Computed values

Calculations on PuO(CO3) in P63/mmc with r2SCAN+U yield a sizes of spin moments (with spin-orbit coupling, Pu) of 3.31 μB. With r²SCAN, we obtain for orthorhombic intermetallic AmPt in Cmcm a sizes of spin moments (with spin-orbit coupling, Am) of 6.04 μB and a net spin moment (with spin-orbit coupling) of 6.51 μB per formula unit. Calculations on monoclinic Tl3Sc2PuS6 (thallium scandium plutonium sulfide) in C2/m with r²SCAN yield a sizes of spin moments (with spin-orbit coupling, Pu) of 4.49 μB. Calculations on rhombohedral GdAt3 in R-3 with r2SCAN+rVV10 yield a sizes of spin moments (with spin-orbit coupling, Gd) of 7.00 μB.